DFT results

r2SCAN run on Ba3 Mo3 O20 Rb2 Re2 (space group I-4) finished: volume per atom = 17.8 Å^3/atom
r2SCAN run on Cd2 Mg7 O9 (space group Immm) finished: formation energy from the elements = -2.53 eV atom⁻¹
r2SCAN+U run on Li2 Mn1 O4 Zr1 (space group I-4m2) finished: calculated energy band gap = 1.99 eV
r2SCANh run on Ag4 Mg3 O8 Te1 (space group R-3m) finished: calculated energy band gap = 1.64 eV
r2SCAN run on Se1 Si1 Zr1(001) (space group I4/mmm) (remark: on the first side of (001), next to Se and Zr) finished: dissociative adsorption barrier of gas-phase H2 (r2SCAN) = 2.07 eV, H2 dissociation TS energy (r2SCAN) = 2.07 eV, energy of dissociatively adsorbed H2 with adjacent fragments, using the r²SCAN functional = 1.81 eV
r2SCAN+rVV10 run on Al1 Cu1 Si1 Te4 (space group I-4) finished: calculated Eg (direct) = 1.58 eV
r2SCAN run on TaIr (space group P4/mmm) finished: formation energy from the elements = -0.65 eV atom⁻¹
the study of a defect (r2SCAN, along one configuration coordinate) run on Ag1 B1 Hg2 S4 (space group Pmn2_1), phosphorus-for-sulfur substitution finished: defect electron-phonon coupling strength (Huang-Rhys S) = 9.3, room-temperature spectral width of the acceptor emission = 0.31 eV